Crystal, Symmetry, Case, Theory, Remark, Result
"MFM capacitor at 0 V (ferroelectric: tetragonal P4mm PbTiO3 (001), both electrodes: Pt (001))", -, "17 cation planes thick, ending in TiO2, fcc Pt strained to fit the film, abrupt single-domain model, with Sn in place of all the outermost cations at its top interface, polarized toward the top interface", HSE06 band edges on the r2SCAN+rVV10 line-up, "this method missed its lab check; carriers spilled into the film in r2SCAN+rVV10, so barriers and fields reflect a pinned band edge, not the interface", electron barrier Φe at the interface with negative bound polarization charge 1.72 eV; electron Schottky barrier height with polarization pointing toward the interface 2.97 eV; hole SBH at the interface on the tail side of the polarization vector 1.27 eV; hole barrier height for polarization directed toward the interface 0.01 eV
bare Cu(111), -, "ordered monolayer of the sulfonic acid C18H38O3S (R-SO3H → RSO3* + ½ H2, R = octadecyl), 4.55 molecules per nm², 1 per cell", BEEF-vdW on rev-vdW-DF2 geometries, not checked against measurements, energy change per molecule on reaction of the gas with the uncoated surface (negative if energy is released) -1.75 eV; work function of the surface without the monolayer 4.98 eV
4H-SiC(11-20) covered with hydrogen except at the reacting site, -, "cell's unreacted C-H bonds (7, held in place) around the step SiH4(g) → SiH3* + H* (at two bonded surface atoms (bare Si and bare C)), cell covering 1.1 square nanometres", PBEsol Born charges, "not checked against measurements; rough, from few k-points", total IR intensity of their stretching modes before the reaction step (electric field normal to the surface) 1 km/mol
Si2N2O-on-silicon system with (001) substrate orientation, -, Si atom (bonded to 4 Si at 2.35 to 2.38 Å; 9.0 Å into the Si from the interface) in a stack, PBEsol ΔSCF on HSE06 geometries, atoms' shifts narrowly missed their lab check; one small model of the interface; the frozen core made Si's shifts 12% too large in test molecules, "EB − ⟨EB⟩ for Si 2p (average taken inside the Si layer) 0.00 eV; ΔEB(Si 2p, initial state) relative to the Si interior mean 0.00 eV; final-state term of ΔEB(Si 2p) relative to the mean line in the Si interior 0.00 eV"
pristine (001) facet of m-HfO2, -, "Cl atom (bonded to 2 Hf of the surface) of reacted BCl3 (split into BCl2 (on Hf and O) and Cl (on Hf)), surface concentration Γ = 0.95 nm⁻²", r2SCAN ΔSCF on r2SCAN+rVV10 geometries, "its lab check passed, but had no case like this; the surface is metastable, as it has a lower form; other products may be lower", "Cl 2p3/2 core ionization energy (relative to the vacuum level of the surface with no adsorbate, calibrated using one experimental peak) 204.18 eV"
GeSi3, "P-4m2, No. 115", "Li interstitial defect, chemically ordered alloy, growth conditions giving the lowest formation energy, Δμ(Li) = -0.6 eV with respect to elemental Li", r2SCAN with HSE06 band edges, a lower state may be missing; not checked against measurements, formation energy in the +1 charge state with the Fermi level at the valence band maximum 0.04 eV; defect formation energy at mid-gap 0.50 eV
transition state of the gas-phase ligand exchange GeCl4 + Al(N(CH3)2)3 → GeCl3N(CH3)2 + Al(N(CH3)2)2Cl, -, singlet pathway, ωB97X-D3(BJ), -, imaginary frequency ν‡ (absolute value) 71 1/cm; Hirshfeld charge of the first reactant fragment 0.19 e
gas-phase ligand exchange Ir(C2H4)2Cp + AlH3 → IrH(C2H4)2 + AlH2Cp, -, -, transition-state theory with Eckart tunneling on PW6B95-D3(BJ)//ωB97X-D3(BJ), not checked against measurements; one step's saddle wasn't found in DFT, decadic logarithm of the reaction rate constant in cm³ per molecule per second at 100 °C in the high-pressure limit -20.4; decadic logarithm of the reaction rate constant in cm³ per molecule per second at 200 °C in the high-pressure limit -17.7; decadic logarithm of the reaction rate constant in cm³ per molecule per second at 300 °C in the high-pressure limit -16.7; decadic logarithm of the reaction rate constant in cm³ per molecule per second at 400 °C in the high-pressure limit -16.1
Si(111) with one H on each top Si atom, -, "etch step H(g) → H (on the site's own Si), with the surface's Si-Si (the named bond) parted, which frees SiH2(OH)2 (the first reaction of H• near the Si-Si back bond of (*Si)SiH(OH)2), simulation cell with a 1.15 nm² cross-section parallel to the surface", rev-vdW-DF2//r2SCAN+rVV10, not checked against measurements; its electronic state is in doubt, reaction energy from the separated reactants to the product -1.35 eV
Bi2Pd2Sr, "P4/nmm, No. 129", relaxed using the r2SCAN functional, HSE06 + Boltzmann transport with a constant mean free path, "not checked against measurements; without dispersion, so weakly bound layers or chains may lie too far apart", "transverse orbital magnetoresistance ratio averaged over three axes for field times mean free path of 100 T nm 3.4 %; transverse orbital magnetoresistance ratio averaged over three axes for field times mean free path of 1000 T nm 79 %; orbital Δρ/ρ (B ∥ I, three-axis average, Bℓ = 100 T nm) 1.3 %; orbital Δρ/ρ (B ∥ I, three-axis average, Bℓ = 1000 T nm) 17 %"
a shorted capacitor of wurtzite AlN (0001) between Mo(110) electrodes, -, "8 cation planes thick, bcc Mo strained to fit the film, abrupt single-domain model, polarized from bottom to top, with one N moved from the film's outermost layer into the electrode at the bottom interface, one per 42 Å², neutral cell, planes counted from the interface that the polarization points away from", r2SCAN+rVV10, not checked against measurements, defect-induced Δ(E_band − EF) in cation plane 7 -0.03 eV; defect-induced Δ(E_band − EF) in cation plane 8 -0.02 eV
gas-phase ion-pair formation e⁻ + TiCl2(NMe2)2 → TiCl2(NMe2)⁺ + NMe2⁻ + e⁻, -, -, B2GP-PLYP-D3(BJ)//ωB97X-D3(BJ), not checked against measurements, thermochemical threshold at 0 K 10.31 eV
amorphous In-Ga-Zn oxide (In:Ga:Zn = 1:3:2), -, "O atom (of a hydroxyl; neighbours Ga at 2.05 Å (which has 5 O), In at 2.28 Å (5 O), In at 2.34 Å (6 O); H at 0.991 Å; 0.99 Å from the defect) at interstitial H (charge +1; as a hydroxyl; nearest metals Ga at 2.4 Å, Zn at 2.6 Å, In at 2.6 Å, Ga at 2.7 Å and Zn at 2.9 Å)", HSE06 on r2SCAN geometries, such values missed their lab check; a learned potential made the glass, ¹⁷O C_Q 5.05 MHz; ηQ 0.68
wurtzite GaN with Li on 12.5% of the cation sites and Si on 25% of the cation sites, -, "stress-free, one quasi-random Ga30Si12Li6N48 cell", r2SCAN, not checked against measurements, lattice constant a 3.122 Å; cell parameter c 5.079 Å
amorphous indium gallium zinc oxide with an atomic ratio of In:Ga:Zn = 2:1:2, -, "O atom (neighbours Ga at 1.86 Å (which has 4 O), Zn at 2.11 Å (4 O), Zn at 2.30 Å (5 O), In at 2.39 Å (6 O); 2.46 Å from the defect) at interstitial H (charge 0; as H on metal; nearest metals Zn at 1.7 Å, Ga at 2.0 Å, In at 2.9 Å, In at 3.0 Å and Ga at 3.2 Å)", r2SCAN, a learned potential made the glass; the structure isn't a minimum in HSE06; this form is never the stable one in HSE06, s-channel spin population in the atom's projector augmented-wave sphere 0.005 electrons; spin-up minus spin-down p occupancy of the atom's PAW sphere 0.140 electrons
gaseous Ag(PMe3), -, name: (trimethylphosphine)silver, r2SCAN-D4//ωB97X-D3(BJ), not checked against measurements, first vertical ionization energy 5.33 eV; adiabatic IP 5.22 eV; vertical electron affinity 0.06 eV; adiabatic electron affinity (AEA) with the anion as a loose complex of fragments 0.84 eV; vertical electron detachment energy of the weakly bound anionic fragment complex 1.40 eV
N_O in amorphous In-Ga-Zn-O (In:Ga:Zn = 5:1:3), -, "O site, original bond lengths Zn–O 1.99 Å, In–O 2.08 Å, Zn–O 2.12 Å, In–O 2.19 Å", HSE06, "a learned potential made the glass; not checked against measurements, and a related check on crystals missed; one site in one model; may include the glass's own relaxation", E(-/+) - E_VBM 1.64 eV
"post-reactive complex for MoO2Br2 + AlH3 → MoH(O)2Br + AlH2Br (ligand exchange, gas phase)", -, multiplicity: singlet, ωB97X-D3(BJ), -, Al–Br distance (bond formed in the reaction) 2.51 Å; aluminum-bromine bond order from Mayer analysis for the bond that the reaction forms 0.47
K + Zr system (two neutral atoms in free space), -, "lowest-lying state found, measured from the free-atom dissociation limit", scalar-relativistic LDA, not checked against measurements, energy relative to the separated atoms at R = 0.6 Å 796.1 eV; energy relative to the separated atoms at R = 0.7 Å 493.6 eV; energy relative to the separated atoms at R = 0.8 Å 313.7 eV; energy relative to the separated atoms at R = 0.9 Å 199.7 eV; energy relative to the separated atoms at R = 1 Å 129.7 eV; energy relative to the separated atoms at R = 1.1 Å 86.50 eV
CH3CH(CH3)O* ⟶ CH3C(CH3)O* + H* at the Al-terminated (110) facet of γ-phase TiAl, -, -, r2SCAN+rVV10//rev-vdW-DF2, not checked against measurements; the slab's lower magnetic state isn't used, energy of reaction with all species adsorbed separately 0.16 eV
amorphous In-Ga oxide (In:Ga = 2:1), -, "Ga atom (bonded to 4 O; 3.94 Å from the defect) at an O vacancy holding two H (charge 0; as two H on metals; the missing O was bonded to 3 In and 1 Ga; nearest metals Ga at 1.9 Å, In at 2.2 Å, In at 2.3 Å, In at 2.5 Å and In at 3.4 Å)", r2SCAN, such values missed their lab check; a learned potential made the glass, quadrupole interaction constant C_Q of the ⁷¹Ga nucleus 15.2 MHz; ηQ 0.64
polar Pca2₁ phase of ZrO2 with 6.25 cat.% Sc and compensating vacancies on 1.56% of O sites, -, "Zr30Sc2O63 SQS supercell, one configuration, matched to the polar phase's (001) plane at -2% biaxial strain, own lowest-energy orientation", r2SCAN, not checked against measurements, total energy relative to the ferroelectric orthorhombic (Pca2_1) film -23.8 meV per formula unit
AlMo3, "Pm-3n, No. 223", Ru dopant on a Mo site, PBEsol + defect scattering theory, not checked against measurements, dilute-limit defect resistivity per at.% 12.6 μΩ cm per at.%
amorphous indium gallium zinc oxide with an atomic ratio of In:Ga:Zn = 3:1:2, -, "H atom (of a hydroxyl; nearest O at 1.023 and 1.51 Å; its O has Zn at 1.94 Å (which has 4 O), In at 2.13 Å (4 O)) at interstitial H (charge -1; as a hydroxyl; nearest metals Zn at 2.5 Å, Ga at 2.6 Å, Zn at 2.6 Å, Zn at 2.6 Å and In at 2.7 Å)", HSE06 on r2SCAN geometries, "such values missed their lab check, which had only other elements; a learned potential made the glass; it may ionize in a larger cell; metals trap two of the electrons, and in HSE06 such forms are almost never as stable as charge +1; includes a lasting rearrangement of the glass", ²H C_Q 0.143 MHz; ηQ 0.13